Calculated properties

formula	theory	remark	Cahill-Pohl minimum thermal conductivity at room temperature [W m-1 K-1]	high-temperature minimum thermal conductivity (Cahill model) [W m-1 K-1]	longitudinal sound speed c_L [km/s]	transverse sound speed c_T [km/s]
amorphous Si–Al–O–N (35.2 at.% Si, 1.9 at.% Al, 42.1 at.% O and 20.8 at.% N)	r²SCAN+rVV10	a learned potential made the glass	1.3	1.6	7.49	4.39
amorphous GeSe2	r²SCAN+rVV10	a learned potential made the glass; its conductivities tend to be high	0.26	0.26	2.22	1.22
amorphous Hf–Zr–Mg–O (22.2 at.% Hf, 8.3 at.% Zr, 4.2 at.% Mg and 65.3 at.% O)	r²SCAN+rVV10	a learned potential made the glass	0.98	1.1	5.11	2.68
amorphous SbSe (atomic ratio Sb:Se = 24:76)	r²SCAN+rVV10	a learned potential made the glass; its conductivities tend to be high	0.24	0.25	2.10	1.11
amorphous Si–Al–Mg–Ca–O–N (25.7 at.% Si, 6.3 at.% Al, 5.5 at.% Mg, 4.6 at.% Ca, 31.8 at.% O and 26.1 at.% N)	r²SCAN+rVV10	a learned potential made the glass	1.3	1.7	7.65	4.37
amorphous Si–Al–Y–B–O (23 at.% Si, 4.6 at.% Al, 4.6 at.% Y, 3.2 at.% B and 64.6 at.% O)	r²SCAN+rVV10	a learned potential made the glass	0.99	1.1	5.41	3.10
amorphous AgAsS (atomic ratio Ag:As:S = 5:37:58)	r²SCAN+rVV10	a learned potential made the glass; its conductivities tend to be high	0.36	0.37	2.74	1.47
amorphous AgGeTeSe (atomic ratio Ag:Ge:Te:Se = 18:27:30:25)	r²SCAN+rVV10	a learned potential made the glass; its conductivities tend to be high	0.33	0.33	2.67	1.38
amorphous Ge43Se57	r²SCAN+rVV10	a learned potential made the glass; its conductivities tend to be high	0.33	0.34	2.61	1.45
amorphous N55Si45 at 2.443 g/cm³	r²SCAN+rVV10	a learned potential made the glass	1.4	1.9	8.97	5.46
amorphous Bi–La–O (20 at.% Bi, 20 at.% La and 60 at.% O)	r²SCAN+rVV10	a learned potential made the glass	0.49	0.51	3.13	1.63
amorphous SbSe (atomic ratio Sb:Se = 41:59)	r²SCAN+rVV10	a learned potential made the glass; its conductivities tend to be high	0.26	0.26	2.23	1.21
amorphous Hf–Si–O–N (32.3 at.% Hf, 2.8 at.% Si, 54.5 at.% O and 10.4 at.% N)	r²SCAN+rVV10	a learned potential made the glass	0.94	1.1	4.98	2.55
amorphous Si93Mg7 oxynitride with 82% N	r²SCAN+rVV10	a learned potential made the glass	1.5	2.2	9.38	5.45
amorphous GeSbTeSe (atomic ratio Ge:Sb:Te:Se = 19:28:32:21)	r²SCAN+rVV10	a learned potential made the glass; its conductivities tend to be high	0.27	0.28	2.37	1.30
amorphous Ta–Nb–La–O (14.9 at.% Ta, 10.4 at.% Nb, 4.5 at.% La and 70.1 at.% O)	r²SCAN+rVV10	a learned potential made the glass	0.75	0.81	4.07	2.23
amorphous Si70Ba20Y10 oxynitride with 16% N	r²SCAN+rVV10	a learned potential made the glass	0.92	1.0	5.23	2.94
amorphous Ti–Al–O (28.5 at.% Ti, 5.8 at.% Al and 65.7 at.% O)	r²SCAN+rVV10	a learned potential made the glass	1.3	1.6	6.90	3.68
amorphous Ta61Ti26La13 oxide	r²SCAN+rVV10	a learned potential made the glass	0.80	0.87	4.27	2.31
amorphous Al–Ca–Si–O (21.8 at.% Al, 14.6 at.% Ca, 5.4 at.% Si and 58.2 at.% O)	r²SCAN+rVV10	a learned potential made the glass	1.2	1.4	6.57	3.61
amorphous SiTeSe (atomic ratio Si:Te:Se = 25:15:60)	r²SCAN+rVV10	a learned potential made the glass; its conductivities tend to be high	0.24	0.24	2.10	1.12
amorphous Zn–Al–O (30.9 at.% Zn, 15.2 at.% Al and 53.8 at.% O)	r²SCAN+rVV10	a learned potential made the glass	1.0	1.2	5.54	2.81
amorphous La–Al–Hf–O (23.1 at.% La, 8.1 at.% Al, 7.3 at.% Hf and 61.5 at.% O)	r²SCAN+rVV10	a learned potential made the glass	0.78	0.85	4.60	2.35
amorphous Si–Al–O–N (26.5 at.% Si, 11.4 at.% Al, 45.9 at.% O and 16.1 at.% N)	r²SCAN+rVV10	a learned potential made the glass	1.3	1.7	7.53	4.33